According to DFT (r2SCAN), Hf₃AsN [Cmcm] has a density of 12.97 g/cm³, an energy above competing phases of -18 meV/atom, a cohesive energy of 6.68 eV/atom and a states at Fermi level of 0.28 per eV per atom. At the DFT (r2SCAN) level, Hf₄N₃ [C2/m] shows a density of 13.58 g/cm³, an energy above competing phases of 43 meV/atom, a cohesive energy of 7.34 eV/atom and a states at Fermi level of 0.35 per eV per atom.